Crystal & Space group & System & Theory & Remark & Result \\
\hline
Mo replacing Co at the coincidence interface between the Si-terminated (111) face of CoSi₂ and a graphene bilayer & - & interfacial area of 1.10 nm² per solute, 3:7 surface-cell matching, rotated 10.9°, strains of 0.1% and 0.1% applied to the graphene & r²SCAN+rVV10 & not checked against measurements; an idealized interface, with no sites tried inside the graphene; a lower, rearranged form isn't counted & free-surface segregation energy from its most stable form, off the lattice sites beside an empty Co site, in bulk CoSi2 (negative if bound) (solute on the CoSi2 fracture surface) -0.70 eV \\
single silver adatom at the B-type step edge, with its triangular microfacet, on magnesium (0001) & - & - & transition-state theory on r²SCAN+rVV10 & this method missed its lab check on barriers; the adatom is metastable, as it's lower once it enters or rearranges the surface; the prefactor is assumed, and may be tenfold off; only a scale, as the barrier is under 3 kT & exchange-mediated step-descent rate per path, 25 °C 8.3e+11 s⁻¹; exchange-mediated step-descent rate per path, 100 °C 9.1e+11 s⁻¹; exchange-mediated step-descent rate per path, 250 °C 1e+12 s⁻¹; exchange-mediated step-descent rate per path, 400 °C 1.1e+12 s⁻¹ \\
the reaction Co(CO)4* → Co(CO)3* + CO* on Al/Co-terminated CoAl(110) precovered with 2.2 CH3CH(CH2)CH3 per nm² & - & 0.91 nm² cell & rev-vdW-DF2 & this method missed its lab check on clean surfaces' barriers & TS energy vs. gas-phase reactant -4.13 eV \\
IrCl(CO)₃ + H₂O₂ → Ir(OOH)(CO)₃ + HCl TS (protolysis, gas phase) & - & singlet PES & ωB97X-D3(BJ) & - & distance between the Ir and Cl atoms of the bond being broken 3.16 Å; MBO(Ir–Cl) for the breaking bond 0.19; distance between the H and O atoms of the bond being broken 1.05 Å; MBO(H–O) for the breaking bond 0.72; incipient Ir–O bond distance 2.13 Å; Ir–O Mayer bond order (forming bond) 0.45 \\
H-containing B_Si complex near the interface of HfO₂/SiO₂ on Si₀.₇₅Ge₀.₂₅(001) coherently strained to Si & - & interface 1 (upper (001) face of Si₀.₇₅Ge₀.₂₅ under SiO₂), 7.3 Å into Si₀.₇₅Ge₀.₂₅ & r²SCAN & one site in one model; shallow levels aren't counted & thermodynamically stable charge state for all Fermi levels in the Si₀.₇₅Ge₀.₂₅ gap 0.00 e \\
HfZrO₄ (HZO) & Pc & complex of Mg substituting for Hf and Ti substituting for Hf, polar orthorhombic phase, Hf and Zr in alternate (001) planes, charge -1, spin 1/2, about C1 symmetry, nucleus: O with 1 Ti at 1.78 Å, 1 Zr at 2.22 Å and 1 Mg at 2.34 Å, 2.71 Å from the atom with the most spin & HSE & this charge is never the stable one & p-orbital spin population in the atom's PAW sphere 0.021 electrons \\
reaction AlCpCl* → AlCl* + (Cp)* on Al-terminated Ni2Al3(10-11) & - & - & harmonic transition-state theory on r²SCAN+rVV10//rev-vdW-DF2 & the same calculation in rev-vdW-DF2 missed its lab check on barriers; the saddle has no imaginary mode on a rigid slab & log10(kf/s⁻¹) at 200 °C 7.8; log10(kf/s⁻¹) at 300 °C 8.9; log10(kf/s⁻¹) at 400 °C 9.7; log10 of the backward rate constant in site⁻¹ s⁻¹ at 300 °C and unit coverages 3.2 \\
HfO₂ in the tetragonal P42/nmc structure with Sc replacing 12.5% of the cations, charge-balanced by vacancies on 3.12% of the O sites & - & on a (001) polar-phase template at +2% epitaxial strain, in its own energetically favored orientation, one Hf₂₈Sc₄O₆₂ quasirandom configuration & HSE06 on r²SCAN+rVV10 geometries & the same calculation in r2SCAN+rVV10 missed its lab check; the tetragonal cell is distorted, and is tetragonal only on average & energy relative to the polar orthorhombic Pca2_1 film 9.8 meV per formula unit \\
Hf(NMe2)4 adsorbed on GaN(0001), with three F for every four top Ga atoms & - & molecular adsorption, coverage 0.95 nm⁻² & rev-vdW-DF2//r²SCAN+rVV10 & not checked against measurements; partly dissociated, with a bond stretched by over 18%; the slab has an unscreened polarization field; a bond of the surface opens & adsorption energy E_ads (negative = exothermic) -4.34 eV \\
BAs (F-43m) with 6.25% of the As atoms replaced by S (2.3×10²¹ cm⁻³) & - & periodic dopants in charge state q = 0, undoped lattice parameters from r2SCAN, w/o SOC & TASK on r²SCAN geometries & the same calculation in HSE06 missed its lab check & optical effective mass for the same electron doping modeled by a rigid Fermi-level shift in the undoped host 0.388 m0; unscreened plasmon energy of the undoped host at matched electron density in the rigid-band approximation (RBA) 2.85 eV \\
zinc-blende ZnS & - & Ge substituting for Zn, charge +2, atom: Ge with 4 S at 2.26 Å, part of the defect & r²SCAN & - & ground-state Bader charge of Ge 1.38 e \\
parallel bilayer of WSi2N4 in AbBcBbA AbBcBbA stacking & - & out-of-plane pressure of 8 GPa, stacking labeled bottom to top, anions in uppercase & DFT-LDA & not checked against measurements & energy (enthalpy) relative to AbBcBbA BcCaCcB stacking 212.89 meV per unit cell; d_int (distance between the layers' facing atomic planes) 2.974 Å \\
interstitial B near the interface of HfO2/SiO2 on Si(001) (model 2) & - & 0.0 Å into the amorphous SiO2 from interface 3, the second interface of SiO2 with HfO2, bonded to 2 O at charge +3, bonded to 2 Hf + 1 O at charge -1, Fermi level at the VBM of Si, against α-rhombohedral B & HSE & one site in one model; includes a wider rearrangement of the stack; not converged with the cell's size; its depth differs with its charge; not checked against measurements & defect formation energy E_f for q = +3 1.63 eV \\
bare Ni(111) & - & ordered monolayer of the alkyne C20H38 (R-C≡CH → RCC* + ½ H2, R = octadecyl), 5.5 molecules per nm², 2 per cell & r²SCAN+rVV10 on rev-vdW-DF2 geometries & this kind of calculation missed its lab check; such changes were mostly too negative & ΔΦ -1.29 eV \\
fluorinated (1̄11) surface of monoclinic HfO₂ with 18.3 F atoms per nm² & - & C atom (bonded to H and 2 C, and to Hf of the surface) of intact adsorbed MgCp2, surface coverage 0.76 nm⁻² & r²SCAN ΔSCF on r²SCAN+rVV10 geometries & not checked against measurements; the surface is metastable, as it has a lower form; partly dissociated, with a bond stretched by over 18%; a bond of the surface opens & C 1s CLS (zero at C attached to H, 2 C and Mg in gas-phase Mg(Cp)2) 1.26 eV; initial-state effect on the C 1s BE shift relative to the C atom bonded to H, 2 C and Mg in MgCp2 vapor 2.41 eV; final-state effect on the C 1s BE shift, referenced to C bonded to H, 2 C and Mg in the gas-phase MgCp2 molecule -1.15 eV \\
In on free-standing pristine 1L 1H-WSe₂ under +4% biaxial strain (tensile) & - & - & rev-vdW-DF2 on r²SCAN+rVV10 geometries & not checked against measurements & through-plane migration barrier across the sheet from the landing site 3.86 eV \\